## Co3NiSi8 (I4/mmm), Cu substituting for Ni, 1 in 4
DFT-PBE results
lattice constant a: 5.375 Å
lattice constant c: 10.77 Å
mean distance from the doped site to its 8 nearest neighbours: 2.396 Å
change in volume per atom: 0.464 %